DFT results

Neutral N in an interstitial position (Nᵢ) in TaWCr₂ (P4/mmm, no. 123) (32-atom cell, from the pure elements) was studied in r2SCAN meta-GGA, where its defect formation energy equals -1.13 eV.
Within r2SCAN meta-GGA, a neutral O interstitial in NbCrPt6 (P4/mmm) (32-atom cell, from the pure elements) is found to have a defect formation energy of 1.43 eV.
Neutral antisite In on the Zn sublattice (InZn) in SrRhZnIn (R3m, no. 160) (32-atom cell, from the pure elements) was studied in HSE06 hybrid DFT (remark: doubtful: it includes the strain energy of another functional's geometry), where its defect formation energy equals -0.06 eV.
Neutral antisite Sn on the Pd sublattice (SnPd) in Sc₃Pd₂NiSn₃ (P6̄2m, no. 189) (27-atom cell, from the pure elements) was studied in BEEF-vdW (remark: doubtful: it includes the strain energy of another functional's geometry), where its defect formation energy equals 2.38 eV.
Neutral antisite Ta on the W sublattice (TaW) (site 2 of 3) in Ta₃W₂Mo (Cmmm, no. 65) (36-atom cell, from the pure elements) was studied in r2SCAN meta-GGA, where its defect formation energy equals 0.32 eV.
Within r2SCAN+SOC, a neutral vacant Cu site (VCu) (site 1 of 2) in SrCu (Pnma, no. 62) (32-atom cell, Cu-rich) (remark: doubtful: it includes the strain energy of another functional's geometry) is found to have a defect formation energy of 0.38 eV.
Neutral Li in an interstitial position (Liᵢ) in ScCr₂AlO₆ (R3, no. 146) (40-atom cell, from the pure elements) was studied in r2SCAN meta-GGA, where its defect formation energy equals 0.43 eV.
A neutral Cl interstitial in K2NaSbCl6 (R3) (30-atom cell, from the pure elements) was studied in r2SCAN meta-GGA, where its defect formation energy equals 0.38 eV.